First-principles data

## IrH(PF3)4 on N-precovered Ir(111) (3.7 N/nm²), slab area 1.61 × 10⁻¹⁴ cm² per cell
rev-vdW-DF2 results
remark: this method missed its lab check on clean surfaces; an adsorbed state may be short-lived
adsorption energy (negative values indicate binding): -0.67 eV
ΔE_ads relative to the clean surface (positive = weaker adsorption): -0.01 eV

## [AsO3(C2H4NO2)]²⁻ anion in water, distorted tetrahedral, singlet, ligand bound by 1 amine N; ligand, in any protonation state: glycinate
B3LYP-D4/C-PCM with no outer waters results
highest normal-mode frequency (harmonic): 3497 1/cm